First-principles data

HgZnSeTe (space group P3m1)
functional: Stillinger-Weber (force field)
G_VRH: 19.09 GPa
polycrystalline Young's modulus (Hill): 51.38 GPa
C11: 75.98 GPa
C12: 42.72 GPa
C13: 42.48 GPa
C33: 94.37 GPa